First-principles data

[r2SCAN+rVV10] α-cristobalite SiO2(101) with 4.9 single silanols per nm², band of the antisymmetric N-C stretch of CH3 bonded to N (mixed with the rock of CH3 bonded to N; one mode per cell) at the reacting site after the step O-H* + SiMe2(NMe2)2 → O-SiMe2(NMe2)* + HNMe2, 1.6 nm² cell (remark: such values missed their lab check in r2SCAN+rVV10; the product may have lower forms): vibrational frequency in the harmonic approximation = 1152 cm-1
[r2SCAN+rVV10] amorphous InGaZnO4 with 6.9 OH per nm², band of the bend of OH bonded to two Zn (one mode per cell) at the reacting site before the step O-H* + AlMe3 → O-AlMe2* + CH4, 1.2 nm² cell (remark: such values missed their lab check in r2SCAN+rVV10; one small patch, and a learned potential made the glass): vibrational frequency in the harmonic approximation = 767 cm-1, harmonic frequency with H replaced by D = 567 cm-1
[HSE06 at r2SCAN's lattice] cubic yttrium sesquioxide, Ge_{Y}-Oᵢ complex, charge +2, C1 symmetry, local vibrational mode: the only one found about its light atoms, mainly a stretch of O-O (remark: its lab check passed, but had no case like this): vibrational frequency in the harmonic approximation = 978 cm-1
[RPBE at r2SCAN's lattice] hexagonal gallium mononitride, B_{Ga}-Sn_{Ga} complex, charge +1, C1 symmetry, local vibrational mode: the highest of 7 (remark: may lie within the host's longitudinal optical band): vibrational frequency in the harmonic approximation = 779 cm-1
[r2SCAN+rVV10] β-Si₃N₄(0001) covered with NH₂ (6.0 nm⁻²) and NH (6.0 nm⁻²), band of the rock of CH3 bonded to N (mixed with the antisymmetric N-C stretch of CH3 bonded to N; the 4th highest in wavenumber of 4 such; one mode per cell) at the reacting site after the step N-H* + SiMe2(NMe2)2 → N-SiMe2(NMe2)* + HNMe2, 1.5 nm² supercell (remark: such values missed their lab check in r2SCAN+rVV10; the product may have lower forms): vibrational frequency in the harmonic approximation = 1078 cm-1, harmonic frequency with H replaced by D = 835 cm-1
[rev-vdW-DF2] aminated m-HfO₂(001) carrying 3.8 μ2-NH₂ and 3.8 μ2-OH per nm², band of the wag of NH2 bonded to two Hf (mixed with the twist of NH2 bonded to two Hf; 2 modes per cell) at the reacting site before the step N-H* + MoO2Cl2 → N-MoO2Cl* + HCl, 1.1 nm² supercell (remark: such values missed their lab check in r2SCAN+rVV10): intensity-weighted band center in the harmonic approximation = 710 cm-1
[RPBE at r2SCAN's lattice] zinc-blende AlAs (F-43m), O on As's site next to a vacancy of Al, charge 0, C3v symmetry, local vibrational mode: the 3rd highest of 5, mostly of atoms other than the defect's O, 2-fold degenerate, in a phonon gap (remark: its lab check passed, but had no case like this; the ground state's spin is unsure): ω_harm (64-site cell, 1 k-point) = 314 cm-1
[HSE06 at r2SCAN's lattice] hexagonal lanthanum sesquioxide (P3̄m1), Al_{La}-V_{O} complex, charge 0, at a 4-fold site of O, C1 but nearly Cs symmetry, local vibrational mode: the highest of 2, mainly a stretch of O-Al (remark: its lab check passed, but had no case like this; may lie within the host's longitudinal optical band): vibrational frequency in the harmonic approximation = 579 cm-1
[r2SCAN+rVV10] otherwise H-covered Si(110), band of the Si-H stretch of SiH bonded to three Si (2 modes per cell) beside the reacting site before the step SiHCl3(g) → SiHCl2* + Cl* (at two bonded surface atoms (bare Ge and bare Ge)), 1.3 nm² cell: intensity-weighted band center in the harmonic approximation = 2155 cm-1, anharmonic wavenumber estimated from a Morse potential = 2076 cm-1, harmonic frequency with H replaced by D = 1550 cm-1
[rev-vdW-DF2] clean Ru(0001) surface, band of the symmetric W-F stretch of F bonded to Ru and W (one mode per cell) at the reacting site after the step WF6 → WF5* + F*, 1.0 nm² supercell (remark: such values missed their lab check in r2SCAN+rVV10; the product may have lower forms): vibrational frequency in the harmonic approximation = 511 cm-1